ScTe₄Y₂ [C2/m, monoclinic] | r²SCAN | reflectance difference between polarizations at 555 nm: 4 points